Formula & Symmetry & Theory & Remark & Enthalpy of mixing ΔH$_{mix}$ from the Pm end members Bi$_{3}$GaS$_{3}$Te$_{3}$ and Bi$_{3}$GaS$_{3}$Se$_{3}$ [meV atom⁻¹] \\
\hline
Bi$_{3}$GaS$_{3}$TeSe$_{2}$ & Pm, monoclinic & vdW-DF3-opt2 & doubtful: it includes the strain energy of another functional's geometry & 5.408 \\